Within harmonic transition-state theory on optB88-vdW//rev-vdW-DF2, the reaction Ru(C2H5)Cp(CO)2* → Ru(C2H5)Cp(CO)* + CO* on Ru(0001) precovered with 3.8 NH per nm² (1.59 nm² cell) (remark: the same calculation in rev-vdW-DF2 missed its lab check on clean surfaces' barriers; may be too fast, as any rise to the separated fragments isn't counted) is found to have a log₁₀ of the forward rate constant kf (s⁻¹) at 200 °C of 9.4, a log₁₀ of the forward rate constant kf (s⁻¹) at 300 °C of 10.0, a log₁₀ of the forward rate constant kf (s⁻¹) at 400 °C of 10.5 and a log10 of the reactive sticking probability at 300 °C, assuming no blocking by the layer of 0.0.
the surface reaction MoCl5(ads) + SiH3(ads) → MoCl4(ads) + SiH3Cl(ads) on Mo(110) was studied in harmonic transition-state theory on r²SCAN+rVV10//rev-vdW-DF2 (remark: the same calculation in rev-vdW-DF2 missed its lab check on barriers; only an estimate, as no saddle converged; further bonds break past the saddle), where its log10(kf/s⁻¹) at 200 °C, per site at unit coverages equals 4.5, its log10(kf/s⁻¹) at 300 °C, per site at unit coverages equals 5.9, its log10(kf/s⁻¹) at 400 °C, per site at unit coverages equals 6.9 and its log10 of the reverse rate coefficient in s⁻¹ per surface site at 300 °C, for unit coverages of the reacting species equals 3.3.